First-principles data

At the DFT (r2SCAN) level, the (10-11) facet of LaRh₃ (space group R-3m) (outermost layer a half layer of La, subsurface Rh) shows a displacement of surface lanthanum atoms away from the middle of the slab of -0.38 angstrom.